[DD-RSH-CAM] zincblende zinc telluride, oxygen at an interstitial site (O(i)): distance between O and its nearest neighbor Zn in the 0 charge state = 1.87 angstrom, distance between O and its nearest neighbor Zn in the -2 charge state = 2.00 angstrom